AlAg2LaMg (I-4m2), using the MgLaCu2Al cell parameters | PBEsol+SOC | calculated band gap 0.00 eV
NbTa2N3 (Amm2) | HISS | calculated band gap 0.00 eV